## Mn2OsSi in F-43m
PBEsol+SOC results
density of states within about 0.2 eV of the Fermi energy: 0.362 states/eV per atom
largest single-site spin moment (m_max): 2.418 Bohr magnetons
max. abs. orbital moment on a single atom: 0.049 Bohr magnetons

## LaGe3 in P63/mmc, in the unit cell of EuGe3
LDA (VWN) results
remark: doubtful
density of states within about 0.2 eV of the Fermi energy: 0.371 states/eV per atom

## ordered Hf0.5Ti0.5Zr2In2 in P4/m
r2SCAN results
average volume per atom: 22.6 Å³/atom

## MnGe2 in P4/mmm, ferromagnetically ordered
RPA@PBEsol results
remark: doubtful: it includes the strain energy of another functional's geometry
heat of formation: -0.01 eV atom⁻¹

## Al3Au2IrHf3 in P-62m, at a pressure of 12 GPa
PBEsol results
reflectance (589 nm): 51.39 %
real refractive index (589 nm): 3.253
absorption index k at 589 nm: 2.946
real refractive index (193 nm): 1.951
absorption index k at 193 nm: 2.181

## ordered In0.6Al0.4P0.8As0.2 in Imm2
PBEsol results
calculated Eg: 1.12 eV

## Al6MoNb in P4/mmm, -4.5% [001] uniaxial strain
r²SCAN+SOC results
average volume per atom: 14.9 Å³/atom

## Sn5S2SeTe2 in R-3m, at 4 GPa
TM results
calculated Eg: 0.00 eV

## Y2Sr2O2S3 in C2/m
r2SCAN results
calculated Eg (direct): 2.789 eV

## KYSrSe3 in Cmcm
r2SCAN results
remark: doubtful: the cell may not be fully relaxed
ρ: 2.297 g/cm³
lattice parameter b: 25.08 Å

## HfTa2Ge3C6 in P3m1
r2SCAN results
average volume per atom: 13.4 Å³/atom

## GaPt2Mg4Ge in P-6m2
MACE-MPA-0 (machine-learned potential) results
bulk modulus: 88 GPa

## MgPb3Se2Te2 in Cmm2
PBEsol results
onset energy of strong light absorption (abs. coeff. 10/μm): 1.439 eV
reflectance (589 nm): 56.03 %
real refractive index (589 nm): 5.388
absorption index k at 589 nm: 2.865
absorption index k at 193 nm: 1.911

## Ta3Hf3Si4 in Amm2, -1% [100] uniaxial strain
r2SCAN results
d_max from Ta to its first coordination shell: 2.715 Å
average transverse strain: 0.275 %

## CdZr2C in P63/mmc
PBEsol results
minimum optical phonon frequency ω_min at the Γ point (imaginary modes negative): 29.60 1/cm

## ScPTe in P4/nmm
LDA results
density of states within about 0.2 eV of the Fermi energy: 0.382 states/eV per atom